Computed values

Task: estimate the SCAN result for InGaAsSb [Pmm2] (-1.5% biaxial strain in the (010) plane).
Answer: strain-induced change in total energy 4.361 meV per atom and average in-plane normal stress (+ tensile, − compressive) -1.592 GPa

Task: estimate the LDA result for a 2D sheet of SbGaSe2Te (+0.5% biaxial strain in its plane).
Answer: strain-induced change in total energy 0.342 meV per atom and average in-plane stress σ2D (+ tensile, − compressive) 0.507 N/m

Task: estimate the MACE-MPA-0 (machine-learned potential) result for In2PAs [P-4m2] (+2% uniaxial strain along [100]).
Answer: strain-induced change in total energy 2.333 meV per atom and uniaxial stress σ (positive in tension) 1.320 GPa

Q: What does r²SCAN+rVV10 give for Rb2NiTe2 [No. 71] (+4.5% shear strain between [100] and [010])?
A: The strain-induced change in total energy is 4.270 meV per atom and the tangential stress is 0.913 GPa.

Task: estimate the PBEsol result for SrMgS2 [R-3m] (+2% uniaxial strain along [11-20]).
Answer: strain-induced change in total energy 2.178 meV per atom and uniaxial stress σ (positive in tension) 1.583 GPa

Task: estimate the PBEsol result for Co3Ni2Si10 [No. 71] (+3% biaxial strain in the (001) plane) (remark: doubtful).
Answer: strain-induced change in total energy 21.23 meV per atom

Q: What does MACE-MPA-0 (machine-learned potential) give for Mg4VN4 [P-43m] (-1.2% biaxial strain in the (001) plane)?
A: The strain-induced change in total energy is 3.142 meV per atom and the average in-plane normal stress (+ tensile, − compressive) is -3.466 GPa.

Q: What does PBEsol give for Sn2HfGeSi2N8 [Cm] (-1.6% uniaxial strain along [001])?
A: The strain-induced change in total energy is 3.133 meV per atom and the uniaxial stress σ (positive in tension) is -5.681 GPa.

Q: What does MACE-MPA-0 (machine-learned potential) give for Ti3NbB4 [No. 6] (-3.6% biaxial strain in the (010) plane, other dimensions held)?
A: The strain-induced change in total energy is 51.66 meV per atom and the average in-plane normal stress (+ tensile, − compressive) is -23.30 GPa.

Q: What does PBE give for AgCuCl2 [No. 156] (-2.4% biaxial strain in the (0001) plane)?
A: The strain-induced change in total energy is 3.113 meV per atom and the average in-plane normal stress (+ tensile, − compressive) is -0.824 GPa.

Task: estimate the PBE result for InGaO3 [No. 8] (+0.75% shear strain between [010] and [100]).
Answer: strain-induced change in total energy 0.060 meV per atom and tangential stress 0.237 GPa

Q: What does PET-OMat-S+D3(BJ) (machine-learned potential) give for Bi5SbSe6 [No. 156] (+2.25% shear strain between [1-100] and [0001])?
A: The strain-induced change in total energy is 1.250 meV per atom and the tangential stress is 0.645 GPa.

Task: estimate the PBE result for ordered Sn0.375Ge0.625 [No. 156] (+2% uniaxial strain along [1-100], other dimensions held).
Answer: strain-induced change in total energy 2.869 meV per atom and uniaxial stress σ (positive in tension) 1.761 GPa

Task: estimate the PBEsol result for MnCoTe2 [No. 51] (-2% biaxial strain in the (001) plane) (remark: doubtful).
Answer: strain-induced change in total energy 7.084 meV per atom

Task: estimate the PBE result for CaHfTa2O8 [No. 3] (-0.8% uniaxial strain along [001]).
Answer: strain-induced change in total energy 0.512 meV per atom and uniaxial stress σ (positive in tension) -1.503 GPa

Task: estimate the r²SCAN+rVV10 result for 1T-HfSe2 [P-3m1] (-0.5% uniaxial strain along [11-20]).
Answer: strain-induced change in total energy 0.255 meV per atom and uniaxial stress σ (positive in tension) -0.607 GPa

Task: estimate the MACE-MPA-0 (machine-learned potential) result for BiRuO3 [No. 161] (-4.5% uniaxial strain along [0001], other dimensions held).
Answer: strain-induced change in total energy 9.681 meV per atom and uniaxial stress σ (positive in tension) -5.455 GPa

Task: estimate the PET-MAD-S 1.6 (machine-learned potential) result for AuCuSn2 [No. 164] (-4.5% uniaxial strain along [1-100], other dimensions held).
Answer: strain-induced change in total energy 15.32 meV per atom and uniaxial stress σ (positive in tension) -5.478 GPa

Task: estimate the Stillinger-Weber (force field) result for HgZnSeTe [No. 160] (-1% biaxial strain in the (10-10) plane).
Answer: strain-induced change in total energy 1.514 meV per atom and average in-plane normal stress (+ tensile, − compressive) -0.874 GPa

Task: estimate the PBEsol result for Si2GeSn [Pmm2] (+3% shear strain between [100] and [001]).
Answer: strain-induced change in total energy 3.557 meV per atom and tangential stress 1.599 GPa

Q: What does MACE-MPA-0 (machine-learned potential) give for Ba2ZrTiO6 [No. 123] (+1% uniaxial strain along [110])?
A: The strain-induced change in total energy is 1.011 meV per atom and the uniaxial stress σ (positive in tension) is 2.276 GPa.

Task: estimate the PET-OMat-S (machine-learned potential) result for hcp Ag [No. 194] (+1.5% biaxial strain in the (0001) plane).
Answer: strain-induced change in total energy 3.332 meV per atom and average in-plane normal stress (+ tensile, − compressive) 1.872 GPa

Q: What does PET-MAD-S 1.6 (machine-learned potential) give for 8H-ZnS [P63mc] (+0.5% biaxial strain in the (10-10) plane)?
A: The strain-induced change in total energy is 0.455 meV per atom and the average in-plane normal stress (+ tensile, − compressive) is 0.704 GPa.

Task: estimate the SevenNet-0 (machine-learned potential) result for Y3TlZnP4 [No. 215] (+0.8% uniaxial strain along [111]).
Answer: strain-induced change in total energy 0.064 meV per atom and uniaxial stress σ (positive in tension) 0.104 GPa